DFT results

At the r²SCAN with the gap of HSE06, with independent particles level, RbSr2Nb3O10 in P4/mmm shows a n_max at 450 nm of 2.14.
According to DFT (r2SCAN), ordered Sc0.25Ga0.75N in Cm has a mean atomic volume of 12 Å^3/atom.
At the DFT (r2SCAN) level, the (102) CaCoN surface in P4_2/mmc shows a surface energy γ of 1.5 J/m².
At the r²SCAN, of the electrons alone, at long wavelengths level, Ba2BiInSe5 in Cmc2_1 shows a birefringence of 0.257 and a RI of 2.711.
According to r²SCAN+D4, Sb10Se3 in R-3m has a mean atomic volume of 30 Å^3/atom.
At the r²SCAN+U level, Na4Mn3Sb2O10 in P-1 (remark: without LO-TO splitting) shows a highest phonon wavenumber at q = 0 (without LO–TO splitting) of 636 1/cm.
At the DFT (r2SCAN) level, Zr2GeN in P63/mmc shows a crystallographic density Dx of 7.04 g cm⁻³, an energy above the lowest-energy combination of other phases of 138 meV atom⁻¹, a cohesive energy of 6.29 eV atom⁻¹ and a Fermi-level density of states of 0.39 per eV per atom.
At the hybrid DFT (HSE06) level, C3O6N8 in P2_12_12 shows a calculated smallest valence-to-conduction band separation at the same k-point of 3.95 eV.
According to DFT (r2SCAN), Cs2ZrSe3 in Cmcm has a net magnetic moment μ of 0.0 μB per atom.
According to r²SCAN with the gap of HSE06, with independent particles, BiCuS2 in Pnma has a thin-film extinction coefficient (k) at λ = 365 nm of 1.88 and a thin-film refractive index (n) at λ = 365 nm of 3.12.
According to optB86b-vdW, platinum digermanide in Pnnm has a formation energy from the elements of -0.3 eV atom⁻¹.
At the DFT (r2SCAN) level, KGdS4 in P4/nbm shows a crystallographic density Dx of 3.81 g cm⁻³, an energy above the lowest-energy combination of other phases of 14 meV atom⁻¹ and a cohesive energy of 4.20 eV atom⁻¹.